First-principles data

the Ni5Ga6 (001) surface (Immm) (5.9 Å thick) was studied in SevenNet-0 (machine-learned potential), where its surface energy σ equals 0.9 J/m^2.
The (100) surface of TaIrZn2 (I-4m2) (4.2 Å film) was studied in r²SCAN, where its avg. NN distance rNN equals 2.573 Å, its film thickness (nucleus to nucleus) equals 2.411 Å and its shortest interatomic distance d_min equals 2.531 Å.